DFT results

| Crystal | Case | Method | Remark | +2/0 trap level above the valence band edge of amorphous In₂O₃ [eV] | CTL (+2/0) depth below the a-In₂O₃ CBM [eV] | +2/0 trap level above the valence band edge of amorphous HfO₂ [eV] | CTL (+2/0) depth below the a-HfO₂ CBM [eV] |
|---|---|---|---|---|---|---|---|
| an O vacancy near the interface of amorphous HfO2 on amorphous In2O3 | 4.1 Å into the amorphous HfO2 from interface 1, at a site bonded to 4 Hf | HSE06 | one site in one model; one charge is only metastable; the defect moves or rebonds away from this site; a lower structure may be missing; this method missed its lab check | 4.20 | -2.17 | 4.47 | 1.08 |